First-principles data

low-density a-InGaZnO<sub>4</sub> containing one V_O, ρ = 4.75 g cm⁻³, mean value over samples | HSE06 (relaxed in HSE06) + transition-state theory with r²SCAN prefactors (remark: a learned potential made the glass; not checked against measurements) | log10 of the defect's diffusivity in cm²/s (charge +2, at 100 °C) -22.9 | log10 of the defect's diffusivity in cm²/s (charge +2, at 200 °C) -18.3 | log10 of the defect's diffusivity in cm²/s (charge +2, at 300 °C) -15.4 | log10 of the defect's diffusivity in cm²/s (charge +2, at 400 °C) -13.3
an O vacancy in amorphous In-Ga oxide (In:Ga = 3:1), 180-atom sample no. 5 | HSE06 + transition-state theory with r²SCAN prefactors (remark: a learned potential made the glass; not checked against measurements; corrected for the glass's own relaxation) | log10 of the defect's diffusivity in cm²/s (charge +2, at 100 °C) -21.8 | log10 of the defect's diffusivity in cm²/s (charge +2, at 200 °C) -17.4 | log10 of the defect's diffusivity in cm²/s (charge +2, at 300 °C) -14.5 | log10 of the defect's diffusivity in cm²/s (charge +2, at 400 °C) -12.5
oxygen vacancy in 2:3:1 amorphous In-Ga-Zn oxide (In:Ga:Zn cation ratio), independent structural model 2 with 174 atoms | r²SCAN + transition-state theory (remark: a learned potential made the glass; not checked against measurements; corrected for the glass's own relaxation) | log10 of the defect's diffusivity in cm²/s (at 100 °C, Fermi level at the conduction band minimum, with trapping at charge 0) -25.7 | log10 of the defect's diffusivity in cm²/s (at 200 °C, Fermi level at the conduction band minimum, with trapping at charge 0) -20.6 | log10 of the defect's diffusivity in cm²/s (at 300 °C, Fermi level at the conduction band minimum, with trapping at charge 0) -17.3 | log10 of the defect's diffusivity in cm²/s (at 400 °C, Fermi level at the conduction band minimum, with trapping at charge 0) -15.0
oxygen vacancy in 1:3:6 amorphous In-Ga-Zn oxide (In:Ga:Zn cation ratio), independent structural model 2 with 154 atoms | HSE06 (relaxed in HSE06) + transition-state theory with r²SCAN prefactors (remark: a learned potential made the glass; not checked against measurements; corrected for the glass's own relaxation) | log10 of the defect's diffusivity in cm²/s (at 100 °C, Fermi level at the conduction band minimum, with trapping at charge 0) -25.3 | log10 of the defect's diffusivity in cm²/s (at 200 °C, Fermi level at the conduction band minimum, with trapping at charge 0) -20.0 | log10 of the defect's diffusivity in cm²/s (at 300 °C, Fermi level at the conduction band minimum, with trapping at charge 0) -16.6 | log10 of the defect's diffusivity in cm²/s (at 400 °C, Fermi level at the conduction band minimum, with trapping at charge 0) -14.3
vacant O site in amorphous In–Ga oxide (In:Ga = 1:2), independent structural model 4 with 180 atoms | r²SCAN + transition-state theory (remark: a learned potential made the glass; not checked against measurements; corrected for the glass's own relaxation) | log10 of the defect's diffusivity in cm²/s (at 100 °C, Fermi level at the conduction band minimum, with trapping at charge 0) -16.4 | log10 of the defect's diffusivity in cm²/s (at 200 °C, Fermi level at the conduction band minimum, with trapping at charge 0) -13.4 | log10 of the defect's diffusivity in cm²/s (at 300 °C, Fermi level at the conduction band minimum, with trapping at charge 0) -11.5 | log10 of the defect's diffusivity in cm²/s (at 400 °C, Fermi level at the conduction band minimum, with trapping at charge 0) -10.1
vacant O site in amorphous In–Zn oxide (In:Zn = 1:3), independent structural model 7 with 153 atoms | DD-PBE0 + transition-state theory with r²SCAN prefactors (remark: a learned potential made the glass; not checked against measurements; corrected for the glass's own relaxation) | log10 of the defect's diffusivity in cm²/s (charge +2, at 100 °C) -18.5 | log10 of the defect's diffusivity in cm²/s (charge +2, at 200 °C) -15.0 | log10 of the defect's diffusivity in cm²/s (charge +2, at 300 °C) -12.7 | log10 of the defect's diffusivity in cm²/s (charge +2, at 400 °C) -11.2
oxygen vacancy in 1:1:4 amorphous In-Ga-Zn oxide (In:Ga:Zn cation ratio), independent structural model 6 with 156 atoms | HSE06 + transition-state theory with r²SCAN prefactors (remark: a learned potential made the glass; not checked against measurements; corrected for the glass's own relaxation) | log10 of the defect's diffusivity in cm²/s (charge +2, at 100 °C) -24.9 | log10 of the defect's diffusivity in cm²/s (charge +2, at 200 °C) -20.0 | log10 of the defect's diffusivity in cm²/s (charge +2, at 300 °C) -16.8 | log10 of the defect's diffusivity in cm²/s (charge +2, at 400 °C) -14.5
interstitial H in amorphous In-Zn oxide (In:Zn = 1:2), 156-atom sample no. 6 | r²SCAN + transition-state theory (remark: a learned potential made the glass; the activation energy is too high, to judge by measurements) | log10 of the defect's diffusivity in cm²/s (charge +1, at 100 °C) -16.5 | log10 of the defect's diffusivity in cm²/s (charge +1, at 200 °C) -13.2 | log10 of the defect's diffusivity in cm²/s (charge +1, at 300 °C) -11.0 | log10 of the defect's diffusivity in cm²/s (charge +1, at 400 °C) -9.4
H_i defect in amorphous In-Ga oxide, cation ratio In:Ga = 1:5, independent structural model 2 with 180 atoms | HSE06 (relaxed in HSE06) + transition-state theory with r²SCAN prefactors (remark: a learned potential made the glass; the activation energy is too high, to judge by measurements) | log10 of the defect's diffusivity in cm²/s (charge +1, at 100 °C) -19.5 | log10 of the defect's diffusivity in cm²/s (charge +1, at 200 °C) -15.9 | log10 of the defect's diffusivity in cm²/s (charge +1, at 300 °C) -13.5 | log10 of the defect's diffusivity in cm²/s (charge +1, at 400 °C) -11.9
vacant O site in amorphous Ga–Zn oxide (Ga:Zn = 1:5), independent structural model 4 with 150 atoms | HSE06 (relaxed in HSE06) + transition-state theory with r²SCAN prefactors (remark: a learned potential made the glass; not checked against measurements) | log10 of the defect's diffusivity in cm²/s (at 100 °C, Fermi level at the conduction band minimum, with trapping at charge 0) -23.9 | log10 of the defect's diffusivity in cm²/s (at 200 °C, Fermi level at the conduction band minimum, with trapping at charge 0) -19.0 | log10 of the defect's diffusivity in cm²/s (at 300 °C, Fermi level at the conduction band minimum, with trapping at charge 0) -15.7 | log10 of the defect's diffusivity in cm²/s (at 400 °C, Fermi level at the conduction band minimum, with trapping at charge 0) -13.4
an O vacancy in amorphous In-Ga-Zn oxide (In:Ga:Zn = 3:2:1), 174-atom sample no. 1 | HISS + transition-state theory with r²SCAN prefactors (remark: a learned potential made the glass; not checked against measurements; the highest saddle's energy is only estimated) | log10 of the defect's diffusivity in cm²/s (charge +2, at 100 °C) -24.9 | log10 of the defect's diffusivity in cm²/s (charge +2, at 200 °C) -19.7 | log10 of the defect's diffusivity in cm²/s (charge +2, at 300 °C) -16.2 | log10 of the defect's diffusivity in cm²/s (charge +2, at 400 °C) -13.8
vacant O site in amorphous In–Zn oxide (In:Zn = 2:1), independent structural model 3 with 168 atoms | HISS + transition-state theory with r²SCAN prefactors (remark: a learned potential made the glass; not checked against measurements; the highest saddle's energy is only estimated; corrected for the glass's own relaxation; a lower path may be missing) | log10 of the defect's diffusivity in cm²/s (charge +2, at 100 °C) -18.6 | log10 of the defect's diffusivity in cm²/s (charge +2, at 200 °C) -14.9 | log10 of the defect's diffusivity in cm²/s (charge +2, at 300 °C) -12.5 | log10 of the defect's diffusivity in cm²/s (charge +2, at 400 °C) -10.7
an O vacancy in amorphous In-Ga-Zn oxide (In:Ga:Zn = 1:2:1), mean over samples | HSE06 + transition-state theory with r²SCAN prefactors (remark: a learned potential made the glass; not checked against measurements) | log10 of the defect's diffusivity in cm²/s (charge +2, at 100 °C) -22.1 | log10 of the defect's diffusivity in cm²/s (charge +2, at 200 °C) -17.8 | log10 of the defect's diffusivity in cm²/s (charge +2, at 300 °C) -15.0 | log10 of the defect's diffusivity in cm²/s (charge +2, at 400 °C) -13.0
interstitial H in a non-crystalline In-Ga-Zn mixed oxide (In:Ga:Zn = 10:1:1 by moles of metal), independent structural model 4 with 177 atoms | HISS + transition-state theory with r²SCAN prefactors (remark: a learned potential made the glass; the activation energy is too high, to judge by measurements) | log10 of the defect's diffusivity in cm²/s (charge +1, at 100 °C) -23.1 | log10 of the defect's diffusivity in cm²/s (charge +1, at 200 °C) -18.7 | log10 of the defect's diffusivity in cm²/s (charge +1, at 300 °C) -15.9 | log10 of the defect's diffusivity in cm²/s (charge +1, at 400 °C) -13.8
vacant O site in amorphous Ga–Zn oxide (Ga:Zn = 5:1), independent structural model 8 with 174 atoms | HSE06 (relaxed in HSE06) + transition-state theory with r²SCAN prefactors (remark: a learned potential made the glass; not checked against measurements) | log10 of the defect's diffusivity in cm²/s (charge +2, at 100 °C) -26.6 | log10 of the defect's diffusivity in cm²/s (charge +2, at 200 °C) -21.3 | log10 of the defect's diffusivity in cm²/s (charge +2, at 300 °C) -17.8 | log10 of the defect's diffusivity in cm²/s (charge +2, at 400 °C) -15.3
vacant O site in amorphous In–Zn oxide (In:Zn = 1:1), independent structural model 2 with 162 atoms | HSE06 + transition-state theory with r²SCAN prefactors (remark: a learned potential made the glass; not checked against measurements) | log10 of the defect's diffusivity in cm²/s (at 100 °C, Fermi level at the conduction band minimum, with trapping at charge 0) -20.3 | log10 of the defect's diffusivity in cm²/s (at 200 °C, Fermi level at the conduction band minimum, with trapping at charge 0) -16.6 | log10 of the defect's diffusivity in cm²/s (at 300 °C, Fermi level at the conduction band minimum, with trapping at charge 0) -14.2 | log10 of the defect's diffusivity in cm²/s (at 400 °C, Fermi level at the conduction band minimum, with trapping at charge 0) -12.4
vacant O site in amorphous Ga–Zn oxide (Ga:Zn = 1:1), independent structural model 8 with 162 atoms | HSE06 + transition-state theory with r²SCAN prefactors (remark: a learned potential made the glass; not checked against measurements) | log10 of the defect's diffusivity in cm²/s (at 100 °C, Fermi level at the conduction band minimum, with trapping at charge 0) -30.3 | log10 of the defect's diffusivity in cm²/s (at 200 °C, Fermi level at the conduction band minimum, with trapping at charge 0) -23.8 | log10 of the defect's diffusivity in cm²/s (at 300 °C, Fermi level at the conduction band minimum, with trapping at charge 0) -19.6 | log10 of the defect's diffusivity in cm²/s (at 400 °C, Fermi level at the conduction band minimum, with trapping at charge 0) -16.7
interstitial H in amorphous In-Ga oxide (In:Ga = 1:1), 180-atom sample no. 5 | DD-PBE0 + transition-state theory with r²SCAN prefactors (remark: a learned potential made the glass; the activation energy is too high, to judge by measurements) | log10 of the defect's diffusivity in cm²/s (charge +1, at 100 °C) -19.4 | log10 of the defect's diffusivity in cm²/s (charge +1, at 200 °C) -15.4 | log10 of the defect's diffusivity in cm²/s (charge +1, at 300 °C) -12.8 | log10 of the defect's diffusivity in cm²/s (charge +1, at 400 °C) -10.9
oxygen vacancy in 1:1:2 amorphous In-Ga-Zn oxide (In:Ga:Zn cation ratio), independent structural model 6 with 162 atoms | HSE06 (relaxed in HSE06) + transition-state theory with r²SCAN prefactors (remark: a learned potential made the glass; not checked against measurements) | log10 of the defect's diffusivity in cm²/s (charge +2, at 100 °C) -16.0 | log10 of the defect's diffusivity in cm²/s (charge +2, at 200 °C) -13.0 | log10 of the defect's diffusivity in cm²/s (charge +2, at 300 °C) -11.0 | log10 of the defect's diffusivity in cm²/s (charge +2, at 400 °C) -9.6
interstitial H in amorphous In-Ga-Zn oxide (In:Ga:Zn = 5:1:6), 162-atom sample no. 2 | r²SCAN + transition-state theory (remark: a learned potential made the glass; the activation energy is too high, to judge by measurements) | log10 of the defect's diffusivity in cm²/s (charge +1, at 100 °C) -14.9 | log10 of the defect's diffusivity in cm²/s (charge +1, at 200 °C) -12.1 | log10 of the defect's diffusivity in cm²/s (charge +1, at 300 °C) -10.4 | log10 of the defect's diffusivity in cm²/s (charge +1, at 400 °C) -9.2
H_i defect in amorphous In-Ga oxide, cation ratio In:Ga = 2:1, independent structural model 5 with 180 atoms | HSE06 + transition-state theory with r²SCAN prefactors (remark: a learned potential made the glass; the activation energy is too high, to judge by measurements) | log10 of the defect's diffusivity in cm²/s (charge +1, at 100 °C) -17.6 | log10 of the defect's diffusivity in cm²/s (charge +1, at 200 °C) -14.2 | log10 of the defect's diffusivity in cm²/s (charge +1, at 300 °C) -12.0 | log10 of the defect's diffusivity in cm²/s (charge +1, at 400 °C) -10.5
O-site vacancy in the amorphous phase of In<sub>2</sub>O<sub>3</sub>, independent structural model 6 with 180 atoms | DD-PBE0 + transition-state theory with r²SCAN prefactors (remark: a learned potential made the glass; not checked against measurements; the highest saddle's energy is only estimated; corrected for the glass's own relaxation) | log10 of the defect's diffusivity in cm²/s (charge +2, at 100 °C) -15.8 | log10 of the defect's diffusivity in cm²/s (charge +2, at 200 °C) -12.7 | log10 of the defect's diffusivity in cm²/s (charge +2, at 300 °C) -10.7 | log10 of the defect's diffusivity in cm²/s (charge +2, at 400 °C) -9.4
oxygen vacancy in 1:3:2 amorphous In-Ga-Zn oxide (In:Ga:Zn cation ratio), independent structural model 6 with 168 atoms | r²SCAN + transition-state theory (remark: a learned potential made the glass; not checked against measurements) | log10 of the defect's diffusivity in cm²/s (at 100 °C, Fermi level at the conduction band minimum, with trapping at charge 0) -26.2 | log10 of the defect's diffusivity in cm²/s (at 200 °C, Fermi level at the conduction band minimum, with trapping at charge 0) -21.3 | log10 of the defect's diffusivity in cm²/s (at 300 °C, Fermi level at the conduction band minimum, with trapping at charge 0) -18.1 | log10 of the defect's diffusivity in cm²/s (at 400 °C, Fermi level at the conduction band minimum, with trapping at charge 0) -15.8